r2SCAN with spin-orbit coupling run on HgZnGeSe4 (space group I-4, no. 82) finished: r²SCAN single-axis weight of the spin polarisation at the bottom of the conduction band = 50 %, overall uniaxial spin fraction at the conduction band minimum in r²SCAN = 50 %, r2SCAN VBM valley splitting = 0.000 meV
r2SCAN with spin-orbit coupling run on Mg3Sn2P4Te (space group P1) finished: r²SCAN single-axis weight of the spin polarisation at the bottom of the conduction band = 54 %, overall uniaxial spin fraction at the conduction band minimum in r²SCAN = 54 %, r2SCAN VBM valley splitting = 0.000 meV